aluminum (111) surface, bare before adsorption, with 3.6 × 10¹⁴ H atoms/cm² adsorbed (periodic surface cell, 0.83 nm² in area) was studied in r²SCAN+rVV10, where its mean QTAIM (Bader) atomic charge in the starting surface, surface Al subsequently bonded to 1 added H equals 0.01 e, its post-modification mean Bader charge of surface Al bound to 1 added H equals 0.40 e, its mean d(Al–Al) of intact back bonds, pre-modification, surface Al receiving 1 added H equals 2.833 angstrom and its mean bond distance from surface Al carrying 1 added H to its back-bonded Al neighbors, intact bonds, after modification equals 2.854 angstrom.